Computed values

| Compound | Space group | System | Method | Remark | Energy of cleavage [J/m²] |
|---|---|---|---|---|---|
| AsS$_2$ | C2, monoclinic | isolated sheet, 2 layers | HSE06+D3 | - | 0.2 |
| VSe$_2$ | R3m, rhombohedral | isolated sheet, 2 layers | rVV10 | - | 0.5 |
| MoTlOCl$_4$ | C2, monoclinic | isolated sheet, 2 layers | LDA | doubtful | 0.3 |
| Li2HfCl6 | R-3 | sheet, 1 layer | r2SCAN+D3(BJ) | - | 0.2 |
| AgNCO | P2$_1$/m, monoclinic | isolated sheet, 3 layers | r2SCAN+D3(BJ) | - | 0.7 |
| CdI2 | P-3m1 | sheet, 4 layers | r2SCAN+D3(BJ) | - | 0.2 |
| USb2O6 | C2/m | sheet, 2 layers | rVV10 | - | 0.7 |
| SiAsS | P-1 | sheet, 1 layer | r2SCAN+D3(BJ) | - | 0.3 |